Calculated properties

An arsenic dopant on a selenium site (site 2 of 4) in triclinic FeSb2Se4 (P-1) (1 in 16) was studied in r²SCAN (remark: not the ground state), where its density of states within about 0.4 eV of the Fermi level equals 0.243 states/eV per atom, its spin polarisation near the Fermi level equals -34.34 %, its net spin moment of the cell equals 16.83 μB and its largest spin moment on one atom equals 3.653 μB.
Ag substituting for Ni (site 1 of 5) in Pt2PdNi5 (R3m) (5% Ag) was studied in r²SCAN, where its density of states within about 0.4 eV of the Fermi level equals 0.907 states/eV per atom, its spin polarisation near the Fermi level equals -66.91 %, its net spin moment of the cell equals 17.9 μB and its largest spin moment on one atom equals 0.983 μB.
A ruthenium dopant on a tantalum site in L12 TaCo3 (1 in 8) was studied in HSE06, where its density of states within about 0.4 eV of the Fermi level equals 0.599 states/eV per atom.
Within HSE06, monoclinic calcium antimonide (CaSb3) (C2/m) is found to have a density of states within about 0.4 eV of the Fermi level of 0.130 states/eV per atom.
Neutral gold on the gallium site in triclinic Au6Cu3Ga2 intermetallic (P-1) (33-atom cell) was studied in PBEsol, where its density of states within about 0.4 eV of the Fermi level equals 0.294 states/eV per atom.
Rh3Pt5 (C2) was studied in PBEsol, where its density of states within about 0.4 eV of the Fermi level equals 1.564 states/eV per atom.
Within PBEsol, a vanadium dopant on a hafnium site (site 1 of 2) in rhombohedral hafnium tantalum tungsten carbide (HfTa2WC4) (R3m) (16.7% V) is found to have a density of states within about 0.4 eV of the Fermi level of 0.315 states/eV per atom.
Within r²SCAN, a platinum dopant on a rhodium site in rhombohedral SrRhZnIn intermetallic (R3m) (1 in 8) is found to have a density of states within about 0.4 eV of the Fermi level of 0.515 states/eV per atom.
A platinum dopant on a palladium site in tetragonal strontium palladium zinc germanide (SrPdZnGe2) (I-4m2) (1 in 5) was studied in rVV10, where its density of states within about 0.4 eV of the Fermi level equals 0.344 states/eV per atom.
Pb substituting for In (next to 2 Ir) in SrIrIn4 (Pmma) (1 in 16) was studied in r²SCAN, where its density of states within about 0.4 eV of the Fermi level equals 0.228 states/eV per atom.
Within PBEsol, delta-Ni2Al3 (P-3m1) is found to have a density of states within about 0.4 eV of the Fermi level of 0.285 states/eV per atom.
Within LAK, neutral hydrogen in an interstitial position in cubic MgGa12 intermetallic (Im-3) (26-atom cell) is found to have a density of states within about 0.4 eV of the Fermi level of 0.341 states/eV per atom.
Within r²SCAN, a neutral N vacancy (site 4 of 6) in Hf5ZrN6 (Cm) (36-atom cell) is found to have a density of states within about 0.4 eV of the Fermi level of 0.255 states/eV per atom.
Within HISS, a neutral Zr-on-Hf antisite in HfZr3CN3 (P4mm) (32-atom cell) is found to have a density of states within about 0.4 eV of the Fermi level of 0.236 states/eV per atom.
Within PBEsol, a zinc dopant on a magnesium site in tetragonal Mg2YPd5 intermetallic (I4/mmm) (1 in 8) is found to have a density of states within about 0.4 eV of the Fermi level of 0.335 states/eV per atom.
Within LDA, a neutral Ta-on-W antisite in HfTaW2Si2 (Fmm2) (36-atom cell) is found to have a density of states within about 0.4 eV of the Fermi level of 0.666 states/eV per atom.
Within HSE06, Lu2Ir2O7 (Fd-3m) is found to have a density of states within about 0.4 eV of the Fermi level of 0.356 states/eV per atom.
Within PBEsol, Co6CuPd (Pmm2) is found to have a density of states within about 0.4 eV of the Fermi level of 0.979 states/eV per atom, a spin polarisation near the Fermi level of -54.97 %, a largest spin moment on one atom of 1.605 μB and an energy of mixing from Co3Cu and Co3Pd in the P-6m2 structure of -13.30 meV/atom.
Within PBEsol, an aluminum dopant on a mercury site (4-fold site) in tetragonal Cs5Hg19 intermetallic (I4/m) (1 in 19) is found to have a density of states within about 0.4 eV of the Fermi level of 0.436 states/eV per atom.
A neutral Rh vacancy in Ba3Rh2O7 (I4/mmm) (24-atom cell) was studied in r²SCAN, where its density of states within about 0.4 eV of the Fermi level equals 0.364 states/eV per atom, its spin polarisation near the Fermi level equals -33.14 %, its net spin moment of the cell equals 5.542 μB and its largest spin moment on one atom equals 1.249 μB.
Within MS-PBEl, a lithium dopant on a magnesium site in tetragonal MgPtGa3 intermetallic (I4mm) (11.1% Li) is found to have a density of states within about 0.4 eV of the Fermi level of 0.331 states/eV per atom.
Within r²SCAN, a neutral Cu-on-Ni antisite in NiAg2Cu4 (I4mm) (35-atom cell) is found to have a density of states within about 0.4 eV of the Fermi level of 0.369 states/eV per atom.
Within r²SCAN, monoclinic Zr4NiPtGe2Si2 (Cm) is found to have a density of states within about 0.4 eV of the Fermi level of 0.463 states/eV per atom, a shear modulus (Hill average) of 82.52 GPa, a Young's modulus (Hill average) of 211.6 GPa, an energy of mixing from Zr2NiGeSi and Zr2PtGeSi in the C2/m structure of 5.396 meV/atom, a Poisson's ratio (Hill average) of 0.282 and a longitudinal speed of sound in a polycrystal of 5.816 km/s.
Within r²SCAN, Cu substituting for Au (4-fold site) in La2PdAu3Ge4 (C222) (1 in 9) is found to have a density of states within about 0.4 eV of the Fermi level of 0.389 states/eV per atom.
A silver dopant on a rhodium site in orthorhombic rhodium platinum germanide (RhPtGe2) (Pmn21) (1 in 8) was studied in r²SCAN+rVV10, where its density of states within about 0.4 eV of the Fermi level equals 0.251 states/eV per atom.
A neutral C interstitial in Ta4CrFe3 (P4/mmm) (32-atom cell) was studied in MS1, where its density of states within about 0.4 eV of the Fermi level equals 0.705 states/eV per atom, its spin polarisation near the Fermi level equals 34.05 %, its net spin moment of the cell equals 9.819 μB and its largest spin moment on one atom equals 1.555 μB.
A silver dopant on an indium site in cubic Pd7In intermetallic (Fm-3m) (1 in 4) was studied in optB88-vdW, where its density of states within about 0.4 eV of the Fermi level equals 1.229 states/eV per atom.
cubic ZrCd3 intermetallic (Pm-3m) was studied in LDA, where its density of states within about 0.4 eV of the Fermi level equals 0.769 states/eV per atom.
Within r²SCAN, an iron dopant on a manganese site in tetragonal MnAgAl2 intermetallic (P4/mmm) (1 in 8) is found to have a density of states within about 0.4 eV of the Fermi level of 0.337 states/eV per atom, a spin polarisation near the Fermi level of -9.18 %, a net spin moment of the cell of 22.23 μB and a largest spin moment on one atom of 3.105 μB.
Within HSE06, In substituting for Zn in Ba3Sr3AgZn2 (P31m) (1 in 6) is found to have a density of states within about 0.4 eV of the Fermi level of 1.017 states/eV per atom.
Within LDA, a titanium dopant on a hafnium site in tetragonal HfIrAl5 intermetallic (P4/mmm) (1 in 4) is found to have a density of states within about 0.4 eV of the Fermi level of 0.371 states/eV per atom.
A neutral germanium monovacancy in tetragonal NbWGeSi3 (P4mm) (24-atom cell) was studied in r²SCAN, where its density of states within about 0.4 eV of the Fermi level equals 0.406 states/eV per atom.